Computed values

r²SCAN gives O10Sr4Zr3 [#61] a Zr–O nearest-neighbor distance of 2.09 Å and a Sr–O nearest-neighbor distance of 2.44 Å.